Within PBEsol+D3(BJ), a sheet of AlSe (+1.5% uniaxial strain along a shortest lattice vector, other dimensions held) is found to have an IP of 5.10 eV. A sheet of WSeTe (+0.8% biaxial strain in its plane) was studied in HSE06@PBE (remark: doubtful), where its IP equals 5.48 eV.